Computed values

compound, case, method, remark, electric quadrupole coupling constant C_Q of the O-17 nucleus [MHz]
amorphous InGaZnO4 (cooled at 270 K/ps), "O atom (bonded to 2 In, 1 Ga and 1 Zn at 1.92 to 2.28 Å), defect-free, quenched sample 8", r2SCAN with semicore states, such values missed their lab check; a learned potential made the glass, 3.05